Calculated properties

Q: What does PBE give for a substitutional S impurity at the As site (S_As) in Ga₃NPAs (Cm, monoclinic) (16.7% S)?
A: The density of states within about 0.4 eV of the Fermi level is 0.081 states/eV per atom.

Q: What does r²SCAN give for the (110) surface of Heusler VMn2Al (Fm-3m) (6.1 Å film) (remark: doubtful)?
A: The density of states within about 0.2 eV of the Fermi level is 0.536 states/eV per atom, the spin polarisation near the Fermi level is -17.87 % and the largest spin moment on one atom is 3.228 μB.